DFT results

Task: estimate the rev-vdW-DF2 result for the reaction Ru(C6H6)* + O* → Ru(cyclo[CCHCHCHCHCH])* + OH* on Ru(10-15) (remark: this method puts whole depositions too far uphill).
Answer: reaction energy at infinite separation of the adsorbed species 0.42 eV

Task: estimate the rev-vdW-DF2 on r2SCAN+rVV10 geometries result for the reaction Al-N + H2O → Al-OH + H-N of one molecule with one Al-N bond in amorphous-phase AlN (attack at the Al of one AlN4 unit, on a typical 1.83 Å bond whose leaving N is shared by 4 Al at 104°, 108° and 114° to it) (remark: the same calculation in r2SCAN+rVV10 missed its lab check on reaction energies; a learned potential made the glass; other bonds change too; the search is unsure in glasses with a metal; the molecule falls apart with no barrier; the attacked bond doesn't fully break).
Answer: net reaction energy E_rxn (reference: molecule in vacuum and empty glass matrix, negative values favorable) 2.01 eV

Task: estimate the RPBE//rev-vdW-DF2 result for the reaction NH2NH* → NH2* + NH* on Hf/N-terminated HfN(100) (remark: not checked against measurements; the program warned about an electronic state).
Answer: reaction energy at infinite separation of the adsorbed species -1.55 eV

Task: estimate the rev-vdW-DF2//r2SCAN+rVV10 result for the etch step (*N)2TiF2 + H2O(g) → (*N)TiF2(OH) + *NH (H2O breaking the Ti-N back bond; once the site has reacted with 1 HF; Ti in place of the reacting Si atom; the site also has a dative bond to *NH2) on (0001) surface of β-Si3N4 terminated by NH2 (6.0 nm⁻²) and NH (6.0 nm⁻²) (in-plane cell area of 1.50 nm²) (remark: not checked against measurements; other bonds change too).
Answer: reaction energy from separated reactants to product at the most favorable site found -1.14 eV

Task: estimate the optB88-vdW//r2SCAN+rVV10 result for the reaction HfCp(NMe2)3 → Hf(C5H5)(NMe2)2* + NMe2* (HfCp(NMe2)3 = (cyclopentadienyl)tris(dimethylamido)hafnium) on bare TiN(100) (1.16 nm² cell) (remark: not checked against measurements).
Answer: reaction energy with the products still adsorbed and the surface annealed, referenced to the separated reactants -2.12 eV

Task: estimate the rev-vdW-DF2 result for the reaction Ni(tmeda)* → Ni(CH3N(CH2)CH2CH2N(CH3)CH3)* + H* on Ni/Si-terminated NiSi(111) (tmeda: tetramethylethylenediamine) (remark: this method puts whole depositions too far uphill).
Answer: reaction energy at infinite separation of the adsorbed species -0.32 eV

Q: What does optB88-vdW//rev-vdW-DF2 give for the reaction NH3* + O* → NH2* + OH* on Al-terminated Al3Ta(110) (remark: not checked against measurements)?
A: The reaction energy at infinite separation of the adsorbed species is -0.21 eV.

Q: What does r2SCAN+rVV10//rev-vdW-DF2 give for the reaction CH3NCH2* → CH3NCH* + H* on Si/Ti-terminated Ti5Si3(0001) (remark: not checked against measurements; run without spin, with rev-vdW-DF2's change with spin added; the program warned about an electronic state)?
A: The reaction energy at infinite separation of the adsorbed species is -1.63 eV.

Task: estimate the RPBE//rev-vdW-DF2 result for N2O* → N2* + O* on Ir(111) (remark: not checked against measurements).
Answer: reaction energy at infinite separation of the adsorbed species -2.34 eV

Task: estimate the r2SCAN+rVV10//rev-vdW-DF2 result for *MoO2Br2 + *SiI3 → *MoO2Br + *SiBrI3 on Si-terminated Mo3Si(110) (remark: this method puts whole depositions too far uphill).
Answer: reaction energy at infinite separation of the adsorbed species 0.44 eV

Task: estimate the RPBE//rev-vdW-DF2 result for the splitting of adsorbed SiHCl2 into adsorbed SiCl2 and one hydrogen adatom on the silicon-terminated (210) face of TiSi (axis lengths b < c < a) (remark: not checked against measurements).
Answer: reaction energy at infinite separation of the adsorbed species 0.23 eV

Q: What does r2SCAN+rVV10//rev-vdW-DF2 give for the surface step CH2C(C)O* + O* → CHC(C)O* + OH* on the (111) face of molybdenum (remark: not checked against measurements)?
A: The reaction energy at infinite separation of the adsorbed species is 0.44 eV.

Task: estimate the PBE0-D3(BJ) on r2SCAN+rVV10 geometries result for the reaction Al-O + HF → Al-F + H-O of one molecule with one Al-O bond in amorphous Al2O3 (mean over 3 typical bonds) (remark: the same calculation in r2SCAN+rVV10 missed its lab check on reaction energies; a learned potential made the glass; the search is unsure in glasses with a metal; many such bonds gave no path; at some sites the attacked bond doesn't fully break).
Answer: net reaction energy E_rxn (reference: molecule in vacuum and empty glass matrix, negative values favorable) -0.02 eV

Q: What does RPBE//rev-vdW-DF2 give for the reaction Al(C2H5)(Cp)* → Al(C2H5)* + (Cp)* on Al-terminated RuAl(100) (remark: this method puts whole depositions too far uphill)?
A: The reaction energy at infinite separation of the adsorbed species is 0.08 eV.

Task: estimate the optB88-vdW//r2SCAN+rVV10 result for the reaction CoCp2 → Co(C5H5)* + C5H5* (CoCp2 = bis(cyclopentadienyl)cobalt) at a full inhibitor layer of acetylacetone (enol) (bound by Hacac → C5H7O2* + ½ H2; 2.7 per nm²), less one molecule per cell, on bare Cu(111) (1.48 nm² cell) (remark: not checked against measurements; the inhibitors move aside, over an unknown barrier).
Answer: final-state energy with products adsorbed, relative to reactants at infinite separation -0.98 eV

Task: estimate the RPBE//rev-vdW-DF2 result for O–Si bond scission of SiO* to O* + Si* over the Si termination of tetragonal WSi2(112) (remark: not checked against measurements; the surface itself rearranges).
Answer: reaction energy at infinite separation of the adsorbed species 0.12 eV

Task: estimate the rev-vdW-DF2//r2SCAN+rVV10 result for the reaction H* + H* → H2(g) (recombinative desorption) at neighbouring atoms of two dimers in one row (Si-H and Si-H) on Si(001)-2×1:H with one Sb substituent at the partner site of the first atom's dimer (no H on Sb, 2.36 nm² surface cell) (remark: not checked against measurements).
Answer: reaction energy with products at infinite separation 2.25 eV, ΔE(ads. products), pre-desorption reaction energy 2.17 eV and energy required to desorb the gaseous product 0.08 eV

Task: estimate the optB88-vdW//rev-vdW-DF2 result for the elementary step AlCl* → Al* + Cl* on Al/Sc-terminated Al3Sc(111) (remark: this method puts whole depositions too far uphill).
Answer: reaction energy at infinite separation of the adsorbed species -0.09 eV

Task: estimate the r2SCAN+rVV10//rev-vdW-DF2 result for the reaction CH3CH2CH2C* → CH3CH2CHC* + H* on Si-terminated ZrSi2(021) (axes c < a < b) (remark: not checked against measurements).
Answer: reaction energy at infinite separation of the adsorbed species 0.13 eV

Task: estimate the RPBE//rev-vdW-DF2 result for CHNH(ads) → HCN(ads) + H(ads) on ε-TaN(10-11) (N termination) (remark: not checked against measurements).
Answer: reaction energy at infinite separation of the adsorbed species -0.34 eV

Q: What does r2SCAN+rVV10//rev-vdW-DF2 give for the elementary step BBB* → B2* + B* on the Ru/Si-terminated (110) surface of RuSi in the CsCl structure type (remark: not checked against measurements; the surface itself rearranges)?
A: The reaction energy at infinite separation of the adsorbed species is 0.39 eV.

Q: What does rev-vdW-DF2//r2SCAN+rVV10 give for the reaction HfCp2Me2 → Hf(C5H5)2Me* + Me* (HfCp2Me2 = bis(cyclopentadienyl)dimethylhafnium) at a full inhibitor layer of ethanol (bound by EtOH → C2H5O* + ½ H2; 6.7 per nm²), less one molecule per cell, on W (110), bare (supercell area of 1.48 nm²) (remark: not checked against measurements; a product has no bond to the surface, and might desorb; the reference layer relaxed to a lower form)?
A: The final-state energy with products adsorbed, relative to reactants at infinite separation is 0.70 eV.

Q: What does RPBE//rev-vdW-DF2 give for the splitting of adsorbed MoOCl3 into adsorbed MoCl3 and one oxygen adatom on the silicon-terminated (10-11) plane of hexagonal MoSi2 (remark: this method puts whole depositions too far uphill; the surface itself rearranges)?
A: The reaction energy at infinite separation of the adsorbed species is -0.21 eV.

Q: What does r2SCAN+rVV10 give for the reaction Cl* + H* → HCl(g) (recombinative desorption) at the two atoms of one dimer (Si-Cl and Si-H) on otherwise H-covered Si(001)-2×1, strained by −1.5% in its plane (2.29 nm² cell) (remark: not checked against measurements)?
A: The reaction energy with products at infinite separation is 3.07 eV, the ΔE(ads. products), pre-desorption reaction energy is 2.80 eV and the energy required to desorb the gaseous product is 0.27 eV.

Q: What does optB88-vdW//rev-vdW-DF2 give for the reaction SiCl4* → SiCl3* + Cl* on Si/Ti-terminated C54-TiSi2(131) (axes a < b < c) (remark: not checked against measurements)?
A: The reaction energy at infinite separation of the adsorbed species is -2.50 eV.

Task: estimate the r2SCAN+rVV10 result for the ligand transfer F* + Zn(C2H5)2 → C2H5* + ZnF(C2H5), which hands C2H5 to a top Ga atom (originally bonded to 3 F and 2 O) on fluorinated beta-Ga2O3(010), 11.6 F/nm² (cell area 1.37 nm²) (remark: not checked against measurements; the product has a lower form; the surface is metastable, as it has a lower form).
Answer: reaction energy from the separated reactants to the separated products 0.40 eV and E_des(product) 2.48 eV

Task: estimate the r2SCAN+rVV10 result for the reaction Si-O + NH3 → Si-NH2 + H-O of one molecule with one Si-O bond in bond-switching model of amorphous SiO2 at normal density (for one representative 1.62 Å Si–O bond, attacked Si coordinated by 4 O, leaving O by 2 Si, Si–O–Si angle 157°) (remark: this method missed its lab check on reaction energies; the glass is a bond-switching model).
Answer: net reaction energy E_rxn (reference: molecule in vacuum and empty glass matrix, negative values favorable) 1.26 eV

Q: What does HSE06-D3(BJ)//r2SCAN+rVV10 give for the reaction H* + H* → H2(g) (recombinative desorption) at neighbouring atoms of two dimers in one row (Ge-H and Ge-H) on otherwise clean Ge(001) 2×1 surface with one substitutional As atom dimerised with the first atom (surface supercell of 2.56 nm²) (remark: not checked against measurements)?
A: The reaction energy with products at infinite separation is 1.30 eV, the ΔE(ads. products), pre-desorption reaction energy is 1.21 eV and the energy required to desorb the gaseous product is 0.09 eV.

Q: What does rev-vdW-DF2 give for the reaction C2H6* → 2 CH3* on Si-terminated MnP-type RhSi(011) (axes b < a < c) (remark: not checked against measurements)?
A: The reaction energy at infinite separation of the adsorbed species is -0.80 eV.

Q: What does rev-vdW-DF2 give for the reaction SiN(CH3)2* + H* → HN(CH3)2* + Si* on Si-terminated PtSi(011) (axes b < a < c) (remark: not checked against measurements)?
A: The reaction energy at infinite separation of the adsorbed species is 0.32 eV.

Task: estimate the rev-vdW-DF2 result for decomposition of adsorbed CF3C(O)CO to adsorbed CF3CO and adsorbed CO on the Rh(211) surface (remark: not checked against measurements).
Answer: reaction energy at infinite separation of the adsorbed species -1.05 eV

Q: What does ωB97M-V//r2SCAN+rVV10 give for the reaction O-H* + Zr(NMe2)4 → O-Zr(NMe2)3* + HNMe2 (Zr(NMe2)4 = tetrakis(dimethylamido)zirconium) on a-HfO2 with an OH site density of 6.7 sites/nm² (supercell area of 1.19 nm²) (remark: not checked against measurements; one patch of a glass that a learned potential made)?
A: The final-state energy with products adsorbed, relative to reactants at infinite separation is -2.15 eV, the reaction energy from the separated reactants to the separated products is -0.93 eV, the overall reaction energy, separated reactants to separated products (annealed surface) is -2.17 eV and the energy of desorption of the volatile product is 1.22 eV.